First-principles data

compound & space group & system & theory & isotropic HFCC for ¹³C [MHz] & ¹³C anisotropic hyperfine parameter b (A∥ = a + 2b) [MHz] & site spin magnetisation (Voronoi-cell integration) [electrons] \\
\hline
4H-SiC & P63mc & B on Si's site next to a vacancy of C, 4H polytype, charge 0, spin 1/2, on the hexagonal site of C and the quasi-cubic site of Si, about Cs symmetry, nucleus: C with 4 Si at 1.88 Å, 1.88 Å from the atom with the most spin, mean of 2 alike & PBEsol on HSE06 geometries & 8.57 & 3.30 & 0.036 \\